DFT results

Task: estimate the PBEsol on r2SCAN+rVV10 geometries result for a shorted metal/Al0.67Sc0.33N/metal structure ((0001)-oriented wurtzite film, Ru(0001) electrodes) (8 cation planes thick, ordered alloy with zigzag chains of the rarer cation, hcp Ru strained to fit the film, abrupt single-domain model, polarized from bottom to top, with one N moved from the film's outermost layer into the electrode at the bottom interface, one per 83 Å², neutral cell) (remark: not checked against measurements).
Answer: N transfer energy from the film into the electrode 2.77 eV

Q: What does RPBE on r2SCAN+rVV10 geometries give for a shorted capacitor of wurtzite Al0.67Sc0.33N (0001) between Ti-ended TiN(111) electrodes (8 cation planes thick, ordered alloy with zigzag chains of the rarer cation, rock-salt TiN strained to fit the film, abrupt single-domain model, polarized from bottom to top, with one N moved from the film's outermost layer into the electrode at the top interface, one per 55 Å², neutral cell) (remark: not checked against measurements; the electrode is strained by up to 5.6%)?
A: The N transfer energy from the film into the electrode is 7.73 eV.